First-principles data

With HSE06, we obtain for the (100) Ag2ZnSiO4 surface [I-4] (d_slab = 4.9 Å) a calculated band gap of 3.12 eV.

Calculations on Cs3RbCa2H8 [Amm2] with evGW0@r2SCAN yield a calculated band gap of 5.82 eV.

With PBEsol, we obtain for Sc8Cd3Ag [C2/m] a calculated band gap of 0.00 eV.

With MVS, we obtain for WMoSeTe3 [Pmn21] a calculated band gap of 0.89 eV.

Calculations on the (010) surface of NaO2Br [P21/c] (11.3 Å film) with HSE06 yield a calculated band gap of 3.72 eV.

Calculations on RhPtCu2 [R3m] with HSE12 yield a calculated band gap of 0.00 eV.

Experiment gives bulk Zr5Ga3 (D8_8 (Mn5Si3 type), P63/mcm) a band gap of 0 eV (a metal, no gap). With r²SCAN, we obtain for the (101) Zr5Ga3 surface [I4/mcm] (d_slab = 11.9 Å) a calculated band gap of 0.00 eV.

With HISS, we obtain for the (11-20) Sc2BiS surface [R-3m] (d_slab = 7.6 Å) a calculated band gap of 0.00 eV.

Calculations on the (100) V3W2Mo3 surface [Immm] (d_slab = 6.1 Å) with HISS yield a calculated band gap of 0.00 eV.

With HSE06, we obtain for V4W [R-3m] a calculated band gap of 0.00 eV.

Calculations on Ni4Cu3 [I4/mmm] with PBEsol+DMFT yield a calculated band gap of 0.00 eV.

With HSE06, we obtain for the (010) RaS2 surface [C2/c] (d_slab = 9.6 Å) a calculated band gap of 2.78 eV.

Calculations on SrPdTe [P-6m2] with r2SCAN+SOC yield a calculated band gap of 0.00 eV.

Calculations on the (0001) Rh2Pt surface [P-3m1] (d_slab = 19.9 Å) with PBEsol yield a calculated band gap of 0.00 eV.

Calculations on the (11-20) La2Zr3Zn2 surface [R3m] (d_slab = 10.2 Å) with HSE06 yield a calculated band gap of 0.00 eV.

With OFR2, we obtain for In2BiTe [Cmcm] a calculated band gap of 0.00 eV.